DFT results

r2SCAN+rVV10 predicts that PCl3 adsorbed on hydroxylated α-Al2O3(0001), with 15.3 bridging OH per nm² (coverage 0.73 per nm², intact) (remark: not checked against measurements; at best metastable, as a reacted form is lower in r2SCAN+rVV10) has an adsorption energy, defined as E(adsorbate/surface) − E(surface) − E(free adsorbate) of -0.57 eV.

DD-PBE0 predicts that nitrogen substituting for oxygen in amorphous indium gallium zinc oxide (In:Ga:Zn = 1:3:2) (at an O position whose bonds measured 1.82 and 1.83 Å to Ga and 1.99 Å to Zn before the defect was introduced) (remark: a learned potential made the glass; not checked against measurements, and a related check on crystals missed; one site in one model) has a reaction energy for filling the oxygen vacancy with ½N2 (charge state 0 → -1, Fermi level at the CBM, negative if favorable) of -0.69 eV and a reaction energy for filling the oxygen vacancy with ½N2 (charge state +2 → -1, Fermi level at the CBM, negative if favorable) of -3.46 eV.

GGA-PBEsol predicts that the Σ39 (752)[-111] symmetric tilt grain boundary in CsCl-type IrAl (remark: not checked against measurements) has a work of separation of 3.35 J/m^2.

r2SCAN+rVV10 predicts that the reaction Si-O + NH3 → Si-NH2 + H-O of one molecule with one Si-O bond in Si4O5N2 in non-crystalline form (product state for one representative 1.61 Å bond, attacked Si coordinated to 3 O and 1 N, leaving O coordinated to 2 Si at 149° to that bond) (remark: a learned potential made the glass; other bonds change too) has a distance between the attacked Si and the leaving O of 2.91 Å, a distance of the molecule's nitrogen atom from the attacked silicon atom of 1.77 Å, a distance d(N–H) between the molecule's N and the H being transferred of 3.23 Å and an interatomic distance between the departing O and the migrating H of 0.96 Å.

scalar-relativistic MP2 predicts that the palladium–thallium neutral-atom pair in isolation (state: lowest found, energy reference: free atoms) (remark: not checked against measurements) has an E_int at R = 0.9 Å of 486.9 eV and an E_int at R = 1 Å of 309.8 eV.

HSE06 on r2SCAN+rVV10 geometries gives tetragonal (P42/nmc) ZrO2 with Ge on 6.25% of the cation sites (clamped to the polar phase's (111) plane at 0% biaxial strain, in its own lowest orientation, one quasi-random Zr30Ge2O64 cell) (remark: not checked against measurements) a calculated VBM–CBM gap (counting any defect levels) of 5.81 eV.

transition-state theory on ωB97M-V//r2SCAN+rVV10 predicts that the reaction [C2H3O2]* + AlMe2(OiPr) → Me* + [C2H3O2]AlMe(OiPr) (AlMe2(OiPr) = isopropoxodimethylaluminium) at a full inhibitor layer of acetic acid (bound by AcOH + OH* → C2H3O2* + H2O; 3.4 per nm²), less one molecule per cell, on non-crystalline SiO2 with 4.1 surface OH groups per square nanometer (at a gas pressure of 10 Pa, in a 1.45 nm² simulation cell) (remark: not checked against measurements; a higher saddle may lie on the way; an unconfirmed saddle; one patch of a glass that a learned potential made; the slab has a lower form; with estimated vibrations) has a log10 of the rate constant from the adsorbed state in s⁻¹ at 250 °C of -1.4.

r2SCAN+rVV10 predicts that a self-standing TiO2(001) film of 6 cationic layers derived from the bulk brookite structure (-2% biaxially strained bare slab, indexed to a 9.2 × 5.4 × 5.1 Å cell) (remark: not checked against measurements; the k-mesh can miss a band edge) has an ionisation potential averaged over the two faces of 7.24 eV, an electron affinity referenced to the mean vacuum level of the two surfaces of 4.82 eV and a calculated VBM–CBM gap (counting any surface states) of 2.42 eV.

r²SCAN predicts that Y/Mo co-doped tetragonal ZrO2 (P42/nmc) with 12.5% Y and 6.25% Mo on the cation sites (σ = 0, single SQS configuration, Zr26Y4Mo2O64) (remark: not checked against measurements; the tetragonal cell is distorted, and is tetragonal only on average) has a one third of the trace of the optical dielectric tensor of 5.04.

B3LYP-D4/C-PCM predicts that water-solvated Si(OSiH3)(OH)2-CH3 (initial state, bond at the dash not yet attacked) has a Si-C bond distance (bond to the leaving group) of 1.839 Å.

harmonic transition-state theory on rev-vdW-DF2 gives the reaction TaCp(CO)3* → Ta(CO)3* + (Cp)* on Si-terminated TaSi2(10-12) (remark: this method missed its lab check on barriers; the surface itself rearranges; the barrier may be far too high, as the path may not begin at the reactant's lowest pose; no saddle was found on the path) a log10(k1/s⁻¹), forward step, T = 200 °C of -2.0, a log10(k1/s⁻¹), forward step, T = 300 °C of 0.9, a log10(k1/s⁻¹), forward step, T = 400 °C of 3.0 and a log10 of the reverse rate coefficient in s⁻¹ per surface site at 300 °C, for unit coverages of the reacting species of 3.3.

harmonic transition-state theory on RPBE//rev-vdW-DF2 predicts that the reaction MoH2Cp2* → MoH2(cyclo[CCHCHCHCH])(Cp)* + H* on Si-terminated Mo5Si3(110) (remark: the saddle has no imaginary mode on a rigid slab; the reactant is unbound in this method, so this means little) has a log10(k1/s⁻¹), forward step, T = 200 °C of 4.1, a log10(k1/s⁻¹), forward step, T = 300 °C of 5.6 and a log10(k1/s⁻¹), forward step, T = 400 °C of 6.6.

LDA gives polar orthorhombic (Pca2_1) Hf0.5Zr0.5O2, W on 6.25% of cation sites, compensating cation vacancies on 3.12% of cation sites (σ = 0, single SQS configuration, Zr15Hf14W2O64) (remark: not checked against measurements) a lattice parameter a of 5.197 Å, a unit-cell parameter b of 4.976 Å and a c of 5.000 Å.

r²SCAN gives F on O's site in amorphous In-Ga oxide (In:Ga = 1:2) (at an O site originally bonded to Ga at 1.94 Å, Ga at 1.97 Å, In at 2.19 Å) (remark: a learned potential made the glass; not checked against measurements; one site in one model; includes a lasting rearrangement of the glass) a charge-state transition level (+1/-1) under the CBM of -1.12 eV.

CCSD(T)//ωB97X-D3(BJ) predicts that dissociative electron attachment to gas-phase GeH2Cl yielding H⁻ and GeHCl (remark: not checked against measurements) has a thermochemical threshold at 0 K of 1.19 eV.

harmonic transition-state theory on RPBE//rev-vdW-DF2 gives *SiH3CH3 → *SiH2CH3 + *H on C54-TiSi2(111) (Si-terminated) (remark: only an estimate, as no saddle converged; the reactant is unbound in this method, so this means little) a log10(k1/s⁻¹), forward step, T = 200 °C of 11.2, a log10(k1/s⁻¹), forward step, T = 300 °C of 11.3 and a log10(k1/s⁻¹), forward step, T = 400 °C of 11.3.

r2SCAN+rVV10 predicts that layered hexagonal (held flat) Al0.67Sc0.33N with Be on 12.5% of the cation sites and compensating vacancies on 4.17% of the N sites (stress-free, one quasi-random Al26Sc16Be6N46 cell) (remark: the same calculation in HSE06 missed its lab check) has a calculated VBM–CBM gap (counting any defect levels) of 0.98 eV.

r²SCAN gives N on C's site at the Si core of the basal 90° Shockley partial in SiC (P63mc) (4H polytype, Burgers vector 1/3⟨1-100⟩, line along ⟨11-20⟩, glide plane (0001), core structure: glide set, with the double-period reconstruction, one defect per 12.3 Å of line) (remark: this method missed its lab check in Si) a dislocation binding energy for a Fermi level 0.48 eV above the valence band maximum, positive if attractive of 0.36 eV and a dislocation binding energy for a Fermi level 2.4 eV above the valence band maximum, positive if attractive of 0.36 eV.

HSE06 on r2SCAN+rVV10 geometries gives lanthanum-doped wurtzite Al0.67Sc0.33N (8.33% of cation sites) (ε = -3% (biaxial), (0001) film, Al28Sc16La4N48 SQS supercell, collective wurtzite-to-wurtzite inversion via the layered-hexagonal geometry) a calculated VBM–CBM gap (at the transition state) of 2.70 eV.

PBE0-D3(BJ) on r2SCAN+rVV10 geometries predicts that one triplet O2 molecule in H12Si108 model of a-Si:H with 10% H (deepest energy well in a single cell, centered 2.22 Å from the closest atom of the undisturbed matrix, with a closest contact of 2.35 Å between O and H) (remark: not checked against measurements; a learned potential made the glass; the search can miss sites where the gas takes an electron or reacts; for the intact gas, which may also react with the glass) has an E(host + dissolved gas) − E(host) − E(free gas) of 0.11 eV.

PBE0-D3(BJ)//ωB97X-D3(BJ) gives the gas-phase dissociation SiMe3Cl → SiMe3 + Cl (remark: not checked against measurements) a bond cleavage energy at 0 K of 4.95 eV.

optB88-vdW//rev-vdW-DF2 predicts that Ru(acac)3 adsorbed on Al-terminated RuAl(100) precovered with 1.2 acac per nm² (1.61 nm² cell, acac: acetylacetonate) (remark: the same calculation in rev-vdW-DF2 missed its lab check on clean surfaces) has an energy of adsorption (negative = exothermic) of -4.30 eV and a change in adsorption energy relative to the clean surface (positive = weaker binding) of -0.45 eV.

r²SCAN gives an O atom (neighbours Zn at 1.97 Å (which has 4 O), Zn at 2.03 Å (4 O), In at 2.20 Å (5 O), In at 2.23 Å (6 O); 2.71 Å from the defect) at interstitial H (charge -1; as H on metal; nearest metals In at 1.9 Å, In at 2.0 Å, Zn at 3.1 Å, Zn at 3.3 Å and Zn at 3.5 Å) in amorphous In-Ga-Zn oxide (In:Ga:Zn = 2:1:2) (remark: such values missed their lab check; a learned potential made the glass; usually not the lowest form at this charge; includes a lasting rearrangement of the glass) a nuclear quadrupole coupling constant C_Q of ¹⁷O of -2.85 MHz and an asymmetry ηQ of the quadrupole coupling tensor of 0.40.

HSE06 ΔSCF gives a Si atom (bonded to 4 O at 1.57 to 1.76 Å; 2.6 Å from the defect's centre; 5.4 Å into the amorphous SiO2 from the interface at the C face (000-1) of 4H-SiC) at an O vacancy (charge +2; 3.8 Å into the amorphous SiO2 from the interface at the C face (000-1) of 4H-SiC) in a stack of 4H-SiC with SiO2 films on its polar faces (remark: atoms' shifts narrowly missed their lab check; one small model of the interface; atoms move off their sites; the frozen core made Si's shifts 12% too large in test molecules) a Si 2p CLS vs. the same atom with the defect absent of 1.96 eV.

CCSD(T)//ωB97X-D3(BJ) predicts that gaseous MoCl(CO)2 (name: dicarbonylchloromolybdenum) (remark: not checked against measurements; a ground state's spin is unsure) has a vertical ionization potential of 8.44 eV, an adiabatic IP of 7.92 eV, a vertical electron affinity EA_v of 2.16 eV and an electron affinity E(optimized neutral) − E(optimized anion) of 2.57 eV.

HSE06-D3(BJ)//r2SCAN+rVV10 gives the reaction Al* + F* + Zn(C2H5)2(g) → Al(C2H5)* + ZnF(C2H5)(g) at a top Al atom (originally bonded to 5 F) on amorphous AlF3 (a-AlF3) (1.39 nm² supercell) (remark: not checked against measurements; one site of one small amorphous model) a ΔE_rxn for the ligand-uptake step of 0.63 eV.

ωB97X-D3(BJ) gives the gas-phase reaction Si(OCH3)3(CH2CH2CH3) + Si(NH2)4 → Si(NH2)(OCH3)2(CH2CH2CH3) + Si(NH2)3(OCH3) (second reactant: a molecular model of an amino group; surface modeled: silicon nitride) a Si–N internuclear separation for the new bond in the first-listed product of 1.71 Å, a Mayer bond order of the new Si-N bond in the first product of 1.24, a Hirshfeld charge of Si in the first product of 0.49 e, a r(Si–O) for the bond formed in the second product of 1.65 Å, a Mayer bond order of the second product's new silicon–oxygen bond of 1.14 and a charge on the silicon centre in the second product by Hirshfeld partitioning of 0.49 e.

PBE0-D3(BJ) predicts that the gas-phase reaction GeMeCl3 → GeMeCl2 + Cl has an enthalpy of bond dissociation at 298 K of 387.0 kJ mol⁻¹ and an entropy of reaction, ΔS_rxn (T = 298 K, P = 1 bar) of 149 J/(mol K).

HSE06 on r2SCAN geometries gives an In atom (bonded to 6 O; to 5 O without the defect; 2.75 Å from the defect) at interstitial H (charge -1; as a hydroxyl; nearest metals Zn at 2.4 Å, Zn at 2.5 Å, Zn at 2.5 Å, Ga at 2.7 Å and In at 2.8 Å) in amorphous oxide with a metal composition of In:Ga:Zn = 5:1:6 (remark: such values missed their lab check, which had only other elements; a learned potential made the glass; it may ionize in a larger cell; metals trap two of the electrons, and in HSE06 such forms are almost never as stable as charge +1; includes a lasting rearrangement of the glass) a ¹¹⁵In quadrupolar coupling constant C_Q of -157 MHz.

r²SCAN predicts that NiAl (Pm-3m, cubic) (fully relaxed (123)[11-1] shear deformation) has a bond length d of the most stretched Ni–Ni pair at a shear strain of 17.5% of 3.196 Å, a bond length d of the most stretched Ni–Ni pair at a shear strain of 21% of 3.283 Å, a bond length d of the most stretched Ni–Ni pair at a shear strain of 24.5% of 3.366 Å, a bond length d of the most stretched Ni–Ni pair at a shear strain of 27% of 3.425 Å, a bond length d of the most stretched Ni–Ni pair at a shear strain of 28% of 3.447 Å and a bond length d of the most stretched Ni–Ni pair at a shear strain of 29.8% of 3.489 Å.

scalar-relativistic r2SCAN predicts that the arsenic–technetium neutral-atom pair in isolation (most stable electronic state found within the spin-unrestricted approach) has an expectation value of the total spin-squared operator S² at r = 0.3 Å of 1.00, an expectation value of the total spin-squared operator S² at r = 0.35 Å of 0.00, an expectation value of the total spin-squared operator S² at r = 0.4 Å of 0.00, an expectation value of the total spin-squared operator S² at r = 0.45 Å of 2.03, an expectation value of the total spin-squared operator S² at r = 0.5 Å of 2.00 and an expectation value of the total spin-squared operator S² at r = 0.6 Å of 0.00.

detailed balance with unit sticking on RPBE//rev-vdW-DF2 predicts that CH3NH2 adsorbed on Ru(10-11) (remark: the same calculation in rev-vdW-DF2 missed its lab check on binding energies) has a log10 of the desorption rate constant in s⁻¹ at 200 °C of 9.5, a log10 of the desorption rate constant in s⁻¹ at 300 °C of 10.6 and a log10 of the desorption rate constant in s⁻¹ at 400 °C of 11.4.